Crystal & Space group & Case & Method & Remark & net magnetic moment μ [μB per atom] \\
\hline
BaCoO₈SSe & No. 8 & parallel spins & DFT (PBEsol) & - & 0.25 \\
Ga₂Pd₂U & No. 139 & - & DFT (PBEsol) & - & 0.00 \\
CuSiO3 & Pmma & -2.4% biaxial strain in the (001) plane, other dimensions held & rev-vdW-DF2 & not the ground state & 0.20 \\
Pd₃V & No. 221 & biaxial ε_∥ = +0.5%, (001) plane & rSCAN & doubtful: the cells may be in different spin or electronic states, so their differences needn't come from the stated change & 0.36 \\